{"compound": "clean Cu(111)", "system": "ordered monolayer of the carboxylic acid C9H18O2 (R-COOH → RCOO* + ½ H2, R = octyl), 5.21 molecules per square nanometre, with 2 in the computational cell", "method": "optB88-vdW on rev-vdW-DF2 geometries", "remark": "not checked against measurements; noisy by about 0.05 eV", "work function of the uncoated surface [eV]": 5.08}